Computed values

## TiAg2Al in P4/mmm, (110) surface, 6.3 Å film
HSE06 results
magnetic moment per atom: 0.4 μB per atom

## HfS2 in R-3m, sheet, 4 layers
r2SCAN+D3(BJ) results
energy of cleavage: 0.3 J m-2

## Rb2NiH4 in I4/mmm
GAM results
static εr: 6

## ScSe2 in P-1, 2D sheet, 3 layers thick
LDA results
calculated band-gap energy: 1.3 eV

## (10-10) TiPdAl surface in P63/mmc, 15.4 Å thick
r2SCAN results
mean nearest-neighbour distance: 2.554 Å
height difference between the highest and lowest nuclei in the film: 14.16 Å
shortest interatomic distance d_min: 2.441 Å

## TiMnIrGe in F-43m, neutral Ge(Ir) defect, supercell size: 32 atoms, reference: pure elements
HSE06 results
remark: doubtful: it includes the strain energy of another functional's geometry
defect formation enthalpy ΔHf: 5.2 eV

## (010) Cu2HgGeS3Te surface in Cm, 4.0 Å thick
HSE06 results
CBM depth below vacuum: 4.0 eV

## ScW in P4/nmm
HSE06 results
calculated band-gap energy: 0.0 eV

## RuCu3Al4 in P4/mmm, Si substituting for Al, 1 in 16
r2SCAN results
density of states within about 0.4 eV of the Fermi energy: 0.314 states/eV per atom

## (110) FrCuAs surface in C2/m, 11.9 Å thick
HSE06 results
ionization potential (IP): 4.0 eV

## MnAu3 in I4/mmm
r2SCAN results
elastic stiffness coefficient c12: 124.8 GPa
elastic stiffness coefficient c13: 129.0 GPa
elastic stiffness coefficient c33: 167.4 GPa
elastic stiffness coefficient c44: 47.33 GPa
max. atomic spin moment ms: 4.400 μ_B
Poisson's ratio (Voigt–Reuss–Hill average): 0.402

## Hf6Al2N in Fm-3m, (111) surface, 20.1 Å film
TM results
WF: 4.3 eV